Simulation summary

Sn4PbGeSi2 (space group No. 8) by r²SCAN+SOC => mean density of states in a window of roughly ±0.2 eV centred on EF 0.071 states/eV per atom